First-principles data

Formula & Symmetry & Theory & Result \\
\hline
LaLu3N2Se2F2 & Cm & r²SCAN & wavenumber of the lowest-lying optical phonon at the Brillouin zone centre (negative if imaginary) 65.30 cm-1; mean high-frequency relative permittivity 5.564; direction-averaged n(0) 2.359 \\
InSbO$_4$ & I4$_1$/amd & LDA & volume 12.9 Å³/atom \\